Computed values

crystal; space group; case; theory; remark; result
alpha-Al2O3; -; Ge_Al-Ca_Al pair, charge -1, spin 1/2, about C3 symmetry, nucleus: Al with 6 O at 1.85 to 2.00 Å, 3.54 Å from the atom with the most spin, mean of 3 alike; PBEsol on HSE06 geometries; this charge is never the stable one; "quadrupole coupling eQVzz/h of ²⁷Al -3.74 MHz; net spin on the atom (in its Voronoi cell) 0.002 electrons"
wurtzite AlN; P63mc; Pt on Al's site, charge -2, spin 1/2, about C1 symmetry, nucleus: Al with 4 N at 1.82 to 1.90 Å, 3.02 Å from the atom with the most spin; HSE06; -; "quadrupole coupling eQVzz/h of ²⁷Al -4.97 MHz; field-gradient asymmetry η 0.60; net spin on the atom (in its Voronoi cell) 0.010 electrons; net s spin on the atom (in its PAW sphere) 0.001 electrons; net p spin on the atom (in its PAW sphere) 0.002 electrons; net d spin on the atom (in its PAW sphere) 0.003 electrons"